Formula	System	Theory	Remark	Result
Mo(C$_6$H$_6$)$_2$ on the (110) surface of molybdenum precovered with 1.7 C$_6$H$_6$ species per nm²	A = 1.75 nm²	optB88-vdW//rev-vdW-DF2	the same calculation in rev-vdW-DF2 missed its lab check on clean surfaces	energy of adsorption (negative = exothermic) -1.40 eV; adsorption energy difference from the bare surface (positive if weaker) 0.48 eV
Co/Si-terminated CoSi(100) with adsorbed PH$_3$	-	optB88-vdW//rev-vdW-DF2	the same calculation in rev-vdW-DF2 missed its lab check	energy of adsorption (negative = exothermic) -1.63 eV
tetramethylethylenediamine adsorbed on α-cristobalite SiO2(101) with 4.9 single silanols per nm²	not dissociated, surface concentration 0.61E14 cm-2	HSE06-D3//r²SCAN+rVV10	the same calculation in r2SCAN+rVV10 missed its lab check	adsorption energy, defined as E(adsorbate/surface) − E(surface) − E(free adsorbate) -1.42 eV
Hf(OEt)4 adsorbed on Si(100)-(2×1), with one H on each dimer atom	coverage 0.42 per nm², intact	HSE06-D3//r²SCAN+rVV10	not checked against measurements; counts from the monomer, though the vapour can be largely dimers	adsorption energy, defined as E(adsorbate/surface) − E(surface) − E(free adsorbate) -0.77 eV
SiCl4 adsorbed on Si-terminated tetragonal MoSi2(112) precovered with 7.3 N per nm²	1.24 nm² cell	r²SCAN+rVV10//rev-vdW-DF2	the same calculation in rev-vdW-DF2 missed its lab check on clean surfaces; the surface itself rearranges; the layer has a lower arrangement that the search missed; may include a further rebuilding of the surface	energy of adsorption (negative = exothermic) -0.56 eV; adsorption energy difference from the bare surface (positive if weaker) -0.14 eV
W(NtBu)2(NMe2)2 adsorbed on TiN(111), with a full layer of NH in the places of the next N	not dissociated, surface concentration 0.68E14 cm-2	rev-vdW-DF2	not checked against measurements; an idealized termination	adsorption energy, defined as E(adsorbate/surface) − E(surface) − E(free adsorbate) -0.82 eV
pyridine adsorbed on aminated monoclinic HfO2(001), with 3.8 bridging NH2 and 3.8 bridging OH per nm²	not dissociated, surface concentration 0.95E14 cm-2	RPBE-D3//r²SCAN+rVV10	not checked against measurements; the surface is metastable, as it has a lower form	adsorption energy, defined as E(adsorbate/surface) − E(surface) − E(free adsorbate) -0.70 eV
atomic Cl adsorbed on amorphous Si3N4 with 4.3 F and 4.3 NH per nm²	0.86/nm² coverage	r²SCAN+rVV10	not checked against measurements; one small patch, and a learned potential made the glass; the surface is metastable, as it has a lower form; a bond of the surface opens	adsorption energy, defined as E(adsorbate/surface) − E(surface) − E(free adsorbate) -2.25 eV; energy of adsorption from half an isolated Cl$_2$ molecule -0.94 eV
Si(nPr)(OMe)3 adsorbed on Si0.5Ge0.5(100)-(2×1), with one H on each dimer atom	not dissociated, surface concentration 0.41E14 cm-2	ωB97M-V//r²SCAN+rVV10	not checked against measurements; one random arrangement of the alloy	adsorption energy, defined as E(adsorbate/surface) − E(surface) − E(free adsorbate) -0.60 eV
AlMeCl2 adsorbed on Ru(0001), with a full layer of H in fcc hollows	coverage 0.99 per nm², intact	rev-vdW-DF2	not checked against measurements; counts from the monomer, though the vapour can be largely dimers	adsorption energy, defined as E(adsorbate/surface) − E(surface) − E(free adsorbate) -0.50 eV
acetylacetone (enol) adsorbed on fluorinated α-Al2O3(0001), with 15.3 bridging F per nm²	not dissociated, surface concentration 0.73E14 cm-2	HSE06-D3//r²SCAN+rVV10	not checked against measurements	adsorption energy, defined as E(adsorbate/surface) − E(surface) − E(free adsorbate) -0.52 eV
WOF$_2$ adsorbate on the silicon-terminated (112) face of tetragonal-phase WSi$_2$	-	RPBE//rev-vdW-DF2	the same calculation in rev-vdW-DF2 missed its lab check; some starts fell apart, so it may be short-lived	energy of adsorption (negative = exothermic) -2.39 eV; formation energy referenced to solid W and gas-phase HF, H$_2$O and H$_2$ -1.24 eV
adsorbed CH$_4$ on bare Cu(100)	not dissociated, surface concentration 0.99E14 cm-2	vdW-DF2	the same calculation in r2SCAN+rVV10 missed its lab check	adsorption energy, defined as E(adsorbate/surface) − E(surface) − E(free adsorbate) -0.12 eV
HfCp(NMe2)3 adsorbed on bare Co(0001)	not dissociated, surface concentration 0.68E14 cm-2	vdW-DF2	the same calculation in r2SCAN+rVV10 missed its lab check	adsorption energy, defined as E(adsorbate/surface) − E(surface) − E(free adsorbate) -0.70 eV
(CH3)2NNH2/W(110) adsorption system	-	optB88-vdW//rev-vdW-DF2	the same calculation in rev-vdW-DF2 missed its lab check	energy of adsorption (negative = exothermic) -1.88 eV; ΔE$_f$ (vs. CH$_4$(g), NH$_3$(g), H$_2$(g)) 1.50 eV
CH$_3$CHNC(CH$_3$)NC(CH$_2$)CH$_3$ adsorbate on Ni-terminated δ-Ni$_2$Si(100) (lattice axes b < a < c)	-	r²SCAN+rVV10//rev-vdW-DF2	the same calculation in rev-vdW-DF2 missed its lab check	energy of adsorption (negative = exothermic) -3.53 eV; ΔE$_f$ (vs. CH$_4$(g), NH$_3$(g), H$_2$(g)) 6.39 eV
Hf/N-terminated HfN(100) with adsorbed CO$_2$	-	rev-vdW-DF2	this method missed its lab check; the program warned about an electronic state	energy of adsorption (negative = exothermic) -1.69 eV; ΔE$_f$ (vs. H$_2$O(g), CH$_4$(g), H$_2$(g)) 0.29 eV
CH$_4$* on rutile SnO$_2$(110) fluorinated with 4.7 on-top and 4.7 bridging F per nm²	not dissociated, surface concentration 0.78E14 cm-2	r²SCAN+rVV10	not checked against measurements; depends on the slab's thickness	adsorption energy, defined as E(adsorbate/surface) − E(surface) − E(free adsorbate) -0.17 eV
BF$_3$ adsorbed on the Ir(211) surface	-	rev-vdW-DF2	this method missed its lab check	energy of adsorption (negative = exothermic) -0.24 eV; ΔE$_f$ (vs. HF(g), BH$_3$(g), H$_2$(g)) -4.39 eV
SiH$_2$Cl$_2$ on the fully Si–H terminated 4H-SiC(0001) surface	not dissociated, surface concentration 1.02E14 cm-2	RPBE-D3//r²SCAN+rVV10	not checked against measurements	adsorption energy, defined as E(adsorbate/surface) − E(surface) − E(free adsorbate) -0.26 eV
CF adsorbed on bare Ge(100), with buckled dimers (p(2×2))	coverage 0.78 per nm², intact	r²SCAN+rVV10	this method missed its lab check; at best metastable, as a reacted form is lower in r2SCAN+rVV10	adsorption energy, defined as E(adsorbate/surface) − E(surface) − E(free adsorbate) -2.65 eV
surface-bound SiCl$_2$I$_2$ on silicon-terminated Mo$_3$Si(110)	-	optB88-vdW//rev-vdW-DF2	the same calculation in rev-vdW-DF2 missed its lab check	energy of adsorption (negative = exothermic) -2.16 eV; formation energy relative to HCl(g), SiH$_4$(g), HI(g) and H$_2$(g) -5.11 eV
atomic F adsorbed on bare anatase TiO2(001)	0.78/nm² coverage	ωB97M-V//r²SCAN+rVV10	not checked against measurements; the real surface's reconstruction is left out; a bond of the surface opens	adsorption energy, defined as E(adsorbate/surface) − E(surface) − E(free adsorbate) -2.91 eV; energy of adsorption from half an isolated F$_2$ molecule -2.09 eV
hexafluorobutadiene adsorbed on a free monolayer of h-BN	not dissociated, surface concentration 0.74E14 cm-2	rev-vdW-DF2//r²SCAN+rVV10	not checked against measurements	adsorption energy, defined as E(adsorbate/surface) − E(surface) − E(free adsorbate) -0.38 eV
cyclo[CH2CH2CH2CHCH] adsorbed on Si/Ti-terminated C54-TiSi2(131) (axes a < b < c)	-	RPBE//rev-vdW-DF2	the same calculation in rev-vdW-DF2 missed its lab check	energy of adsorption (negative = exothermic) -0.19 eV; energy of formation from CH$_4$(g) and H$_2$(g) 5.18 eV
HfCl4 adsorbed on GaN(10-10), with one NH2 on each top Ga and one H on each top N	coverage 1.01 per nm², intact	HSE06-D3//r²SCAN+rVV10	not checked against measurements	adsorption energy, defined as E(adsorbate/surface) − E(surface) − E(free adsorbate) -2.66 eV
GaMe3 adsorbed on bare Al(111)	coverage 0.91 per nm², intact	rev-vdW-DF2	the same calculation in r2SCAN+rVV10 missed its lab check; at best metastable, as a reacted form is lower in r2SCAN+rVV10	adsorption energy, defined as E(adsorbate/surface) − E(surface) − E(free adsorbate) -0.57 eV
GaCl$_3$ adsorbed on bare wurtzite-phase ZnO(10$\bar{1}$0)	not dissociated, surface concentration 0.75E14 cm-2	HSE06-D3//r²SCAN+rVV10	not checked against measurements; counts from the monomer, though the vapour can be largely dimers	adsorption energy, defined as E(adsorbate/surface) − E(surface) − E(free adsorbate) -3.15 eV
NMe3 adsorbed on amorphous Si2N2O with 1.7 NH2, 3.4 OH and 3.4 NH per nm²	coverage 0.85 per nm², intact	ωB97M-V//r²SCAN+rVV10	not checked against measurements; one small patch, and a learned potential made the glass; the surface is metastable, as it has a lower form	adsorption energy, defined as E(adsorbate/surface) − E(surface) − E(free adsorbate) -0.57 eV
Al(C$_2$H$_5$)$_3$ on Al-terminated θ-CuAl$_2$(001) with 4.1 preadsorbed C$_2$H$_5$ per nm²	A = 1.46 nm²	rev-vdW-DF2	this method missed its lab check on clean surfaces; the surface itself rearranges	energy of adsorption (negative = exothermic) -0.64 eV
SiH$_2$Cl$_2$ adsorbate on bixbyite In$_2$O$_3$(111) bearing 3.4 bridging F per nm² from fluorination	not dissociated, surface concentration 0.56E14 cm-2	RPBE-D3//r²SCAN+rVV10	not checked against measurements; partly dissociated, with a bond stretched by over 18%; at best metastable, as a reacted form is lower in r2SCAN+rVV10; a bond of the surface opens	adsorption energy, defined as E(adsorbate/surface) − E(surface) − E(free adsorbate) -0.87 eV
AlClI2 adsorbed on Al/Rh-terminated RhAl(110)	-	RPBE//rev-vdW-DF2	the same calculation in rev-vdW-DF2 missed its lab check; a pose with a barely broken bond is lower; some starts fell apart, so it may be short-lived	energy of adsorption (negative = exothermic) -1.32 eV; formation energy referenced to solid Al and gas-phase HCl, HI and H$_2$ -4.06 eV